- gaseous CMe, name: methylcarbon: binary-encounter-Bethe (BEB) theory on G0W0 levels//ωB97X-D3(BJ) (remark: not checked against measurements) electron-impact ionization rate constant (Maxwellian EEDF, Te = 2 eV) 1.7e-16 m³/s, electron-impact ionization rate constant (Maxwellian EEDF, Te = 3 eV) 1.2e-15 m³/s, electron-impact ionization rate constant (Maxwellian EEDF, Te = 5 eV) 7.4e-15 m³/s, electron-impact ionization rate constant (Maxwellian EEDF, Te = 10 eV) 3.7e-14 m³/s
- solid Co(C12H28NP2Se2)2 (C12H28NP2Se2 has SMILES CC(C)P(=[Se])(N=P([Se-])(C(C)C)C(C)C)C(C)C), molecular crystal, space group P-1, 2 formula units per primitive cell: r²SCAN-D4//rev-vdW-DF2 (remark: the same calculation in rev-vdW-DF2 missed its lab check on differences between like compounds) vibrationless sublimation energy Δ_subE at 0 K 185.9 kJ mol⁻¹, molar enthalpy of sublimation at T = 298 K, taken as the electronic sublimation energy minus 2RT 180.9 kJ mol⁻¹, D4 London dispersion contribution to the sublimation energy (no vibrations) 130.8 kJ mol⁻¹
- pristine GaP(110) surface, etch step *GaBr + HBr(g) → *GaBr-Br + H (on 1 P), where Br is shared with Ga (HBr splitting its H-Br bond; once the site has reacted with 1 HBr), 1.25 nm² cell: rev-vdW-DF2//r²SCAN+rVV10 (remark: not checked against measurements) adsorption energy of the reactant in the initial state, negative when bound -0.73 eV
- gas-phase reaction of Sn(N(CH3)2)4 with HI to form Sn(N(CH3)2)3I and HN(CH3)2: ωB97M-V//ωB97X-D3(BJ) reaction enthalpy ΔHr (298 K) -115.7 kJ mol⁻¹, molar Gibbs energy change on reaction at 100 °C and a pressure of 1 bar -125.9 kJ mol⁻¹, molar Gibbs energy change on reaction at 200 °C and a pressure of 1 bar -129.0 kJ mol⁻¹, molar Gibbs energy change on reaction at 300 °C and a pressure of 1 bar -131.9 kJ mol⁻¹, molar Gibbs energy change on reaction at 400 °C and a pressure of 1 bar -134.8 kJ mol⁻¹
- reaction of [VO2(OH)2]⁻ with C6H8O7 in water to give [VO(C6H5O7)(OH)(H2O)]⁻ and H2O, ligand, in any protonation state: citrate: ωB97M-V/C-PCM//B3LYP-D4 with no outer waters (remark: not checked against measurements, and ωB97M-V/SMD's mean absolute error on binding constants is 9.3 log units) log_10 K (25 °C) 4.7
- amorphous In-Ga-Zn oxide (In:Ga:Zn = 1:4:1), O atom (neighbours Ga at 1.91 Å (which has 5 O), Ga at 1.97 Å (6 O), Ga at 2.02 Å (5 O), Zn at 2.17 Å (5 O)), defect-free, quenched sample 7, 1 eV broadening, energy scale calibrated to ZnO's measured peak: LAK with a full core hole on r²SCAN geometries (remark: such values missed their lab check; a learned potential made the glass) O K-edge onset energy (σ = 0.25 Mb) 532.48 eV, O K-edge absorption centroid position in the 528–548 eV window 539.02 eV, E_peak (O K-edge XAS, peak 1 of 2) 535.3 eV, hν at the 2nd of 2 O K-edge absorption maxima 540.4 eV
- In-Ga-O in the amorphous phase (In:Ga at. ratio 1:1), O atom (bonded to 3 In and 1 Ga; 3.46 Å from the defect) at interstitial H (charge +1; as a hydroxyl; nearest metals Ga at 2.4 Å, Ga at 2.5 Å, In at 2.6 Å, In at 2.6 Å and In at 2.7 Å): LAK on r²SCAN geometries (remark: such values missed their lab check; a learned potential made the glass) nuclear quadrupole coupling constant C_Q of ¹⁷O 2.95 MHz
- adsorbate-free β-Si3N4(0001), W atom (in F3W; bonded to 3 F, and to 3 N of the surface) of the adsorbed product of the step WF5* → WF4* + F* (earlier: WF6 dissociates at its bond to F), coverage 0.67 per nm²: r²SCAN on r²SCAN+rVV10 geometries (remark: the surface is metastable, as it has a lower form; the product may have lower forms; less sure, as electrons probably drifted into a level that the hole pulls down) Bader charge of W with the core hole (hole charge included) 2.50 e, increase in the adsorbate's Bader electron population with the core hole (an overestimate of the charge transfer) 1.08